Mo1 Rh8 in I4/mmm / AM05 (remark: doubtful: it includes the strain energy of another functional's geometry) / formation energy per atom -0.12 eV per atom
Cl1 Hf1 I3 in P6$_{3}$mc / rev-vdW-DF2 / formation energy per atom -1.34 eV per atom
Al2 Ba1 Ge1 O6 in R$\bar{3}$ / RPA@r2SCAN / formation energy per atom -2.93 eV per atom
C2 Ga1 S1 Ti4 in P$\bar{6}$m2 / r2SCAN / formation energy per atom -1.17 eV per atom
Ca1 F6 W1 in Fm$\bar{3}$m / MS2 (remark: doubtful: it includes the strain energy of another functional's geometry) / formation energy per atom -2.71 eV per atom
Ge1 Mn1 Rh1 Ru1 in F$\bar{4}$3m / r2SCAN / formation energy per atom -0.45 eV per atom
Au3 Ni2 Sr1 in P6/mmm / AM05 / formation energy per atom -0.26 eV per atom
TaVSSe3 in P3m1 / BEEF-vdW (remark: doubtful: it includes the strain energy of another functional's geometry) / formation energy per atom -0.77 eV per atom
Ca1 F4 Sr1 in Cmcm / WC (remark: doubtful: it includes the strain energy of another functional's geometry) / formation energy per atom -3.91 eV per atom
Cu1 Ru1 Sc1 Sn1 in F$\bar{4}$3m / HSE06 (remark: doubtful: it includes the strain energy of another functional's geometry) / formation energy per atom -0.43 eV per atom
KSbSeTe in R3m / LAK / formation energy per atom -0.63 eV per atom
Al3 Pd2 in P6$_{3}$/mmc / HSE06 / formation energy per atom -0.68 eV per atom